ZnSiAs₂ (Pna2₁) / a calculation of effective masses (r²SCAN on HSE06's structure, without spin-orbit coupling) / effective hole mass mh* along the direction of smallest mass: 0.20 m_e / highest hole effective mass in any crystal direction: 1.00 m_e / energy separation between the highest and second-highest valence bands at the VBM k-point: 0.12 eV / smallest splitting between the lowest and next conduction bands near the conduction band minimum: 0.26 eV / minimum energy spacing between the highest and second-highest valence bands near the band edge: 0.04 eV / absolute CBM offset between spin channels: 0.00 eV
Li2ZnSiS4 (I-4) / a calculation of effective masses (r²SCAN on HSE06's structure, without spin-orbit coupling) / effective hole mass mh* along the direction of smallest mass: 1.01 m_e / highest hole effective mass in any crystal direction: 1.99 m_e / energy separation between the highest and second-highest valence bands at the VBM k-point: 0.30 eV / smallest splitting between the lowest and next conduction bands near the conduction band minimum: 0.47 eV / minimum energy spacing between the highest and second-highest valence bands near the band edge: 0.20 eV
PN (Pnma) / a calculation of effective masses (r²SCAN on HSE06's structure, without spin-orbit coupling) / effective hole mass mh* along the direction of smallest mass: 0.39 m_e / highest hole effective mass in any crystal direction: 4.03 m_e / energy separation between the highest and second-highest valence bands at the VBM k-point: 0.71 eV / smallest splitting between the lowest and next conduction bands near the conduction band minimum: 0.06 eV / minimum energy spacing between the highest and second-highest valence bands near the band edge: 0.39 eV
BaPbSn₂O₆ (R3) / a calculation of effective masses (r²SCAN on HSE06's structure, without spin-orbit coupling) / effective hole mass mh* along the direction of smallest mass: 1.48 m_e / highest hole effective mass in any crystal direction: 4.08 m_e / energy separation between the highest and second-highest valence bands at the VBM k-point: 0.81 eV / min[E_CB2(k) − E_CB1(k)] for k near the CBM (r2SCAN): 1.66 eV / minimum energy spacing between the highest and second-highest valence bands near the band edge: 0.58 eV
ordered W₀.₇₅Mo₀.₂₅SeS (P-6m2) / r²SCAN+D4 / effective hole mass mh* along the direction of smallest mass: 0.71 m_e / highest hole effective mass in any crystal direction: 2.38 m_e / energy separation between the highest and second-highest valence bands at the VBM k-point: 0.22 eV / avg. intralayer hole eff. mass: 0.71 m_e
LuTeCl (Cmcm) / a calculation of effective masses (r²SCAN on HSE06+D3's structure, without spin-orbit coupling) / effective hole mass mh* along the direction of smallest mass: 0.19 m_e / highest hole effective mass in any crystal direction: 3.13 m_e / energy separation between the highest and second-highest valence bands at the VBM k-point: 1.00 eV / smallest splitting between the lowest and next conduction bands near the conduction band minimum: 0.15 eV / minimum energy spacing between the highest and second-highest valence bands near the band edge: 0.90 eV
SrZn₂N₂ (P-3m1) / a calculation of effective masses (r²SCAN on HSE06's structure, without spin-orbit coupling) / effective hole mass mh* along the direction of smallest mass: 0.63 m_e / highest hole effective mass in any crystal direction: 1.42 m_e / energy separation between the highest and second-highest valence bands at the VBM k-point: 0.00 eV / smallest splitting between the lowest and next conduction bands near the conduction band minimum: 2.38 eV / minimum energy spacing between the highest and second-highest valence bands near the band edge: 0.00 eV / r2SCAN mean effective mass m* of the heavier carrier type: 0.78 m_e
InAlSe₃ (Cmc2₁) / a calculation of effective masses (r²SCAN on HSE06+D3's structure, without spin-orbit coupling) / effective hole mass mh* along the direction of smallest mass: 0.45 m_e / highest hole effective mass in any crystal direction: 2.26 m_e / energy separation between the highest and second-highest valence bands at the VBM k-point: 0.46 eV / smallest splitting between the lowest and next conduction bands near the conduction band minimum: 0.92 eV / minimum energy spacing between the highest and second-highest valence bands near the band edge: 0.08 eV / absolute CBM offset between spin channels: 0.00 eV
Li₄FeSb₂ (P4₁22) / r2SCAN / effective hole mass mh* along the direction of smallest mass: 0.35 m_e / highest hole effective mass in any crystal direction: 0.88 m_e / hole DOS mass: 0.87 m_e / energy separation between the highest and second-highest valence bands at the VBM k-point: 0.34 eV / minimum energy spacing between the highest and second-highest valence bands near the band edge: 0.13 eV / magnitude of the exchange splitting of the valence band edge: 0.00 eV
Cu₂ZrSeS₂ (Pmma) / a calculation of effective masses (r²SCAN on HSE06's structure, without spin-orbit coupling) / effective hole mass mh* along the direction of smallest mass: 0.22 m_e / highest hole effective mass in any crystal direction: 2.02 m_e / energy separation between the highest and second-highest valence bands at the VBM k-point: 0.23 eV / smallest splitting between the lowest and next conduction bands near the conduction band minimum: 0.15 eV / minimum energy spacing between the highest and second-highest valence bands near the band edge: 0.17 eV / absolute CBM offset between spin channels: 0.00 eV
GeSiO₃ (R-3) / r2SCAN / effective hole mass mh* along the direction of smallest mass: 0.56 m_e / highest hole effective mass in any crystal direction: 0.64 m_e / energy separation between the highest and second-highest valence bands at the VBM k-point: 2.25 eV / smallest splitting between the lowest and next conduction bands near the conduction band minimum: 0.90 eV / minimum energy spacing between the highest and second-highest valence bands near the band edge: 2.08 eV
InBr (I4₁/amd) / a calculation of effective masses (r²SCAN on HSE06+D3's structure, without spin-orbit coupling) / effective hole mass mh* along the direction of smallest mass: 0.25 m_e / highest hole effective mass in any crystal direction: 11.74 m_e / hole DOS mass: 1.42 m_e / energy separation between the highest and second-highest valence bands at the VBM k-point: 1.07 eV / minimum energy spacing between the highest and second-highest valence bands near the band edge: 0.74 eV
InI (Cmcm) / r2SCAN / effective hole mass mh* along the direction of smallest mass: 0.17 m_e / highest hole effective mass in any crystal direction: 0.58 m_e / hole DOS mass: 0.77 m_e / energy separation between the highest and second-highest valence bands at the VBM k-point: 0.79 eV / minimum energy spacing between the highest and second-highest valence bands near the band edge: 0.52 eV / magnitude of the exchange splitting of the valence band edge: 0.00 eV
Sb₃AsO₂S₄ (P2₁) / r²SCAN+D4 / effective hole mass mh* along the direction of smallest mass: 0.61 m_e / highest hole effective mass in any crystal direction: 4.97 m_e / energy separation between the highest and second-highest valence bands at the VBM k-point: 0.09 eV / avg. intralayer hole eff. mass: 0.77 m_e / absolute CBM offset between spin channels: 0.00 eV / magnitude of the exchange splitting of the valence band edge: 0.00 eV
ordered ZrNI₀.₅Br₀.₅ (Pmm2) / r²SCAN+D4 / effective hole mass mh* along the direction of smallest mass: 0.20 m_e / highest hole effective mass in any crystal direction: 26.06 m_e / energy separation between the highest and second-highest valence bands at the VBM k-point: 0.28 eV / avg. intralayer hole eff. mass: 0.39 m_e